PBE+D3(BJ) run on ordered In0.5Ga0.5S0.5Se0.5 (No. 8), two-dimensional structure, number of layers: 1 finished: cleaving energy = 0.3 J/m²
SevenNet-0+D3(BJ) (machine-learned potential) run on WSSe (No. 160), two-dimensional structure, N = 3 layers finished: cleaving energy = 0.6 J/m²
PBE+D3(BJ) run on CdTeMoO6 (P-421m), sheet, 1 layer finished: cleaving energy = 0.5 J/m²
PET-OMat-S+D3(BJ) (machine-learned potential) run on diantimony triselenide (Sb2Se3) (No. 62), two-dimensional structure, number of layers: 1 finished: cleaving energy = 0.5 J/m²
r²SCAN+D3(BJ) run on SiH (No. 164), two-dimensional structure, number of layers: 1 finished: cleaving energy = 0.2 J/m²
PBE+D3(BJ) run on 1T-PtSe2 (P-3m1), sheet, 2 layers finished: cleaving energy = 0.7 J/m²
PBE+D3(BJ) run on HfSTe (P3m1), sheet, 2 layers finished: cleaving energy = 0.4 J/m²
DFT (LDA) run on ordered In0.5Ga0.5Se (No. 160), two-dimensional structure, number of layers: 1 finished: cleaving energy = 0.2 J/m²